Calculated properties

Hf$_2$SnGeO$_8$ (space group No. 10), neutral missing O atom (next to 1 Ge and 2 Hf), 24-atom cell, from the pure elements by HSE06 (remark: doubtful: it includes the strain energy of another functional's geometry) → E$_f$ 5.14 eV
Rh$_3$Pt (100) surface (space group No. 139), 3.8 Å film by BEEF-vdW → average DOS within approximately ±0.2 eV of the Fermi level 2.213 states/eV per atom
Rh$_2$Pd$_3$, (0001)-oriented film, about 11 Å thick ({111} on the underlying cubic axes), with Cu for the outermost Rh by HSE06 → theoretical VBM–CBM gap 0.00 eV
LaY$_2$Fe$_8$Ni (space group No. 160) by r²SCAN → magnetic moment 1.48 μB per atom
YScInAl (space group F-43m), (110) surface, 12.5 Å film by r²SCAN → mean nearest-neighbour distance 3.057 Å, distance between the top and bottom atomic planes of the slab 10.53 Å, minimum atomic pair distance r$_{min}$ 3.019 Å
PdCo$_2$Ta$_4$Se$_{12}$ (space group No. 12), ultrathin sheet, 1 layer by PET-OMat-S+D3(BJ) (machine-learned potential) → cleaving energy 0.49 J/m2
TaSn$_2$S$_2$Se$_4$ (space group No. 156), neutral missing Se atom (site 3 of 4), 36-atom cell, from the pure elements by rVV10 → E$_f$ 0.97 eV
In7Te (space group Fm-3m), neutral In-on-Te antisite, 32-atom cell, Te-rich by r2SCAN+SOC (remark: doubtful: it includes the strain energy of another functional's geometry) → E$_f$ 0.28 eV
Ga$_6$Se$_5$S, neutral missing Ga atom (site 1 of 6) in a sheet, 36-atom cell by r²SCAN (remark: doubtful) → work function φ 5.99 eV
SrNi2ZnF8 (space group Cmmm), O substituting for F (next to 2 Ni and 1 Zn), 1 in 32 by r2SCAN+rVV10 → substitution energy 2.76 eV
CuAsTe$_3$ (110) surface (space group No. 36), 12.4 Å film by HISS → theoretical VBM–CBM gap 0.68 eV
In$_3$Al$_2$N$_2$P$_3$ (010) surface (space group No. 44), 3.8 Å film by HSE06 → mean nearest-neighbour distance 2.179 Å, distance between the top and bottom atomic planes of the slab 7.223 Å, minimum atomic pair distance r$_{min}$ 1.984 Å
SrCa$_5$Se$_6$ (space group No. 189) by PBEsol → formation energy referenced to the P63/mmc phases of CaSe and SrSe 6.229 meV atom⁻¹, hole effective mass m$_h$* harmonically averaged over directions 0.329 m0
La$_4$HfZrO$_{10}$ (space group No. 38), neutral native Hf interstitial, 48-atom cell, from the pure elements by HSE06 → E$_f$ 2.36 eV
Sn$_2$Ge$_5$Si$_5$ (space group No. 115), neutral Cu interstitial defect, 48-atom cell, from the pure elements by HSE06 (remark: doubtful: it includes the strain energy of another functional's geometry) → E$_f$ 1.56 eV
Ca$_4$Mg$_2$As$_2$BiSb (space group No. 8) by PET-OMAD-S+D3(BJ) (machine-learned potential) → atomic volume 26.0 Å3/atom